formula & method & Mo-N distance in the transition state (breaking bond) [Å] & magnitude of the transition state's imaginary frequency (rigid slab) [cm-1] & net Bader charge on the adsorbate in the transition state [e] & zero-point correction to the forward barrier [eV] \\
\hline
MoO(NH)Cl$_2$* → MoOCl$_2$* + NH* on the Mo/N-terminated β-Mo$_2$N(001) surface & rev-vdW-DF2 & 2.74 & 99 & -1.80 & -0.03 \\